DFT results

La substituting for Mo in an amorphous Al$_{2}$O$_{3}$ capacitor with Mo(110) electrodes and 6.2 additional O atoms per nm², in the electrode's outer plane at interface 1, at a site bonded to 6 Mo + 3 O, 8.9×10¹³ per cm²; r²SCAN (remark: one site in one model); d(La–O), shortest bond of the La atom 2.35 angstrom; Bader charge of the La atom 1.50 e
La substituting for Mo in an amorphous SiO$_{2}$ capacitor with Mo(110) electrodes and 1.8 additional O atoms per nm², 1.6 Å from the electrode's outer plane at interface 1, at a site bonded to 6 Mo + 2 O, 8.9×10¹³ per cm²; r²SCAN (remark: one site in one model; the defect moves or rebonds away from this site); d(La–O), shortest bond of the La atom 2.21 angstrom; Bader charge of the La atom 1.76 e